First-principles data

We ran r²SCAN+rVV10 on NiTa<sub>2</sub>Se<sub>6</sub> in P-3m1, No. 164 and found that its heat of formation is -0.73 eV atom⁻¹.